Computed values

crystal, space group, system, functional, remark, result
SiGe (F-43m) with V on 6.25% of the Ge sites (1.5×10²¹ cm⁻³), -, "ordered alloy, periodic array of neutral dopants, at the undoped r2SCAN lattice, no spin-orbit coupling", r²SCAN, not checked against measurements, average minority-spin V d-level energy in the conduction band above the valence-band edge 1.92 eV; E_min − E_VBM of the minority-spin V d level in the conduction band 0.89 eV; top of the spin-minority V d states lying in the conduction band relative to the valence band maximum 2.57 eV; electron occupancy of the spin-down (minority) V d level in the conduction band 0.0 %; share on V of the minority-spin V d level in the conduction band 43 %
TaSi2, P6222, "free-standing 0.22 nm thick (0001) film, 1 atomic layer, 300 K, current along [10-10]", r²SCAN, "not checked against measurements; the relaxation wasn't fully converged; magnetic here, unlike the bulk, perhaps spuriously; the density wasn't fully converged", ballistic conductance per unit width 4.29 G₀/nm; G_ballistic/A 1.52 ×10¹⁵ S/m²; area-normalized ballistic conductance relative to bulk 4.28; conductivity relative to bulk at the same constant relaxation time 5.92; G↑/(G↑ + G↓) in the ballistic limit (↑ = majority spin) 29 %
amorphous form of InGaZnO4, -, "In atom (with a share of the trapped electrons; neighbours O at 2.14, 2.18 and 2.33 Å; nearest metal Zn at 2.70 Å; 1.86 Å from the defect) at an O vacancy holding one H (charge -1; as H on metal; the missing O was bonded to 1 In, 1 Ga and 1 Zn; nearest metals Zn at 1.7 Å, In at 1.9 Å, Ga at 2.3 Å, Ga at 2.6 Å and Ga at 3.1 Å)", r²SCAN, "not checked against measurements; a learned potential made the glass; it may ionize in a larger cell; metals trap two of the electrons, and in HSE06 such forms are almost never as stable as charge +1; without the cell's charged background, about 0.2 eV higher per unit of positive charge; with the core hole its sign may differ", "In 1s binding energy shift in the initial-state approximation, relative to the In mean in the pristine film -0.23 eV; In 1s binding energy shift in the initial-state approximation, relative to the same atom without the defect 0.03 eV"
aqueous [Hf(HPO4)(OH)(H2O)4]⁺, -, "pentagonal bipyramidal, singlet, ligand bound by 2 phosphoryl O, protonated at phosphoryl O; ligand, in any protonation state: phosphate", ωB97M-V/SMD//B3LYP-D4 with no outer waters, -, intrinsic atomic orbital (IAO) charge of the Hf atom 1.73 e; IAO fragment charge of the HPO4 ligand -1.27 e; partial charge on the hydroxide ligand from intrinsic atomic orbital analysis -0.35 e; average IAO charge per water ligand 0.22 e; IAO charge on the most positive H 0.450 e